Simulation summary

With r2SCAN, we obtain for an O atom (bonded to 4 Zn at 1.95 to 2.00 Å) in amorphous oxide of Ga and Zn in the atomic ratio 1:2 (no defects, quench #6) (remark: such values missed their lab check; a learned potential made the glass) a quadrupole coupling C_Q of ¹⁷O of -0.87 MHz and a field-gradient asymmetry η of 0.80.

Calculations on an O atom (of a hydroxyl; neighbours Ga at 1.98 Å (which has 4 O), Zn at 2.25 Å (5 O), In at 2.29 Å (6 O); H at 0.975 Å; 0.97 Å from the defect) at interstitial H (charge +1; as a hydroxyl; nearest metals Ga at 2.4 Å, Zn at 2.6 Å, Zn at 2.7 Å, In at 2.7 Å and Ga at 3.0 Å) in amorphous InGaZnO_x (In/Ga/Zn molar ratio 2/1/3) with LAK on r2SCAN geometries (remark: such values missed their lab check; a learned potential made the glass) yield a quadrupole coupling C_Q of ¹⁷O of -6.55 MHz and a field-gradient asymmetry η of 0.68.

With LAK on r2SCAN geometries, we obtain for an O atom (bonded to 1 In and 3 Zn; 3.69 Å from the defect) at an O vacancy (charge 0; the missing O was bonded to 2 In and 2 Zn; nearest metals In at 1.8 Å, Zn at 1.8 Å, Zn at 2.5 Å, In at 2.7 Å and Zn at 3.1 Å) in amorphous oxide of In and Zn in the atomic ratio 1:2 (remark: such values missed their lab check; a learned potential made the glass) a quadrupole coupling C_Q of ¹⁷O of -2.18 MHz.

With HSE06 on r2SCAN geometries, we obtain for an O atom (bonded to 2 Ga and 1 Zn at 1.84 to 1.96 Å) in amorphous oxide of Ga and Zn in the atomic ratio 2:1 (no defects, quench #5) (remark: such values missed their lab check; a learned potential made the glass) a quadrupole coupling C_Q of ¹⁷O of 5.55 MHz.

With r2SCAN, we obtain for an O atom (bonded to 4 In; 3.42 Å from the defect) at interstitial H (charge -1; as H on metal; nearest metals In at 1.8 Å, In at 3.1 Å, In at 3.4 Å, In at 3.5 Å and In at 3.5 Å) in amorphous InGaZnO_x (In/Ga/Zn molar ratio 4/1/1) (remark: such values missed their lab check; a learned potential made the glass; usually not the lowest form at this charge) a quadrupole coupling C_Q of ¹⁷O of 3.58 MHz and a field-gradient asymmetry η of 0.14.

Calculations on an O atom (bonded to 1 Ga and 3 Zn; 3.06 Å from the defect) at an O vacancy with one H 2.7 Å away (charge -1; as H on metal; the missing O was bonded to 1 In, 1 Ga and 1 Zn; the metals nearest to the vacant site are Ga at 1.6 Å, Zn at 1.7 Å, In at 2.3 Å, Zn at 3.2 Å and Zn at 3.7 Å) in amorphous InGaZnO_x (In/Ga/Zn molar ratio 5/1/6) with HSE06 on r2SCAN geometries (remark: such values missed their lab check; a learned potential made the glass; it may ionize in a larger cell; metals trap two of the electrons, and in HSE06 such forms are almost never as stable as charge +1) yield a quadrupole coupling C_Q of ¹⁷O of -1.79 MHz.

With r2SCAN, we obtain for an O atom (bonded to 1 In and 2 Ga; 3.37 Å from the defect) at interstitial H (charge -1; as H on metal; nearest metals Zn at 1.6 Å, Ga at 1.8 Å, Ga at 2.6 Å, Ga at 3.2 Å and In at 3.2 Å) in amorphous In-Ga-Zn oxide (In:Ga:Zn = 1:2:1) (remark: such values missed their lab check; a learned potential made the glass; usually not the lowest form at this charge; includes a lasting rearrangement of the glass) a quadrupole coupling C_Q of ¹⁷O of -4.38 MHz and a field-gradient asymmetry η of 0.46.

With r2SCAN, we obtain for an O atom (bonded to 3 Ga at 1.80 to 2.13 Å) in amorphous Ga2O3 (defect-free, quenched sample 8) (remark: such values missed their lab check; a learned potential made the glass; the sign means little, as η is near 1) a quadrupole coupling C_Q of ¹⁷O of 5.17 MHz and a field-gradient asymmetry η of 0.93.